When cesium hexachloroniobate(V) (space group R-3m) is calculated with r2SCAN0, the calculated widest gap near the Fermi level is 4.136 eV and the calculated gap between filled and empty levels is 4.136 eV.
We ran hybrid DFT (HSE06) on the (010) surface of Ba2Au6AgZn (space group C2/m) (10.3 Å film) and found that its density of states within about 0.2 eV of the Fermi level is 0.334 states/eV per atom.